First-principles data

GGA-PBEsol predicts that ScFe2Ga4 (space group I4/mmm, No. 139) (at p = 6 GPa) has a volume of 13.5 Å³ per atom.

r2SCAN+rVV10 predicts that Hf4Co3Au (space group Pm, No. 6) (remark: doubtful: it includes the strain energy of another functional's geometry) has a formation energy of -0.31 eV per atom.